crystal  system  method  remark  result
In-Ga-O in the amorphous phase (In:Ga at. ratio 1:1)  Ga atom (bonded to 5 O; 3.44 Å from the defect) at interstitial H (charge -1; as H on metal; nearest metals In at 1.8 Å, Ga at 2.1 Å, In at 2.3 Å, Ga at 3.3 Å and In at 3.4 Å)  LAK on r²SCAN geometries  such values missed their lab check; a learned potential made the glass; usually not the lowest form at this charge  C_Q (e²qQ/h) of ⁷¹Ga -8.4 MHz
the gas-phase ion-pair formation e⁻ + Mo(CO)(N2) → Mo(CO)⁻ + N2⁺ + e⁻  -  CCSD(T)//ωB97X-D3(BJ)  not checked against measurements; a ground state's spin is unsure  thermodynamic threshold (T = 0 K) 15.22 eV
In-Zn-O in the amorphous phase (In:Zn at. ratio 1:1)  O atom (bonded to 4 In; 3.31 Å from the defect) at interstitial H (charge -1; as a hydroxyl; nearest metals Zn at 2.5 Å, Zn at 2.6 Å, Zn at 2.7 Å, In at 2.8 Å and Zn at 3.0 Å)  r²SCAN  not checked against measurements; a learned potential made the glass; it may ionize in a larger cell; metals trap two of the electrons, and in HSE06 such forms are almost never as stable as charge +1; includes a lasting rearrangement of the glass; without the cell's charged background, about 0.2 eV higher per unit of positive charge; with the core hole its sign may differ  ΔEB(O 1s, initial state) with respect to the pristine-film O average -0.03 eV; initial-state contribution to the O 1s binding energy shift, referenced to the same atom with no defect present -0.19 eV
amorphous oxide with a metal composition of In:Ga:Zn = 2:1:2  O atom (bonded to 2 In and 2 Zn; 3.17 Å from the defect) at an O vacancy (charge 0; the missing O was bonded to 1 In, 1 Ga and 1 Zn; nearest metals Ga at 1.5 Å, Zn at 1.6 Å, In at 2.2 Å, Zn at 3.3 Å and Zn at 3.4 Å)  LAK on r²SCAN geometries  such values missed their lab check; a learned potential made the glass  C_Q (e²qQ/h) of ¹⁷O 1.66 MHz